Calculated properties

| Crystal | Symmetry | Functional | μ$_{spin}$(Eu) [Bohr magnetons] |
|---|---|---|---|
| EuCd$_2$P$_2$ | P$\bar{3}$m1 | LDA | 6.71 |
| K$_2$EuSiSe$_5$ | P2$_1$/c | vdW-DF-cx | 6.74 |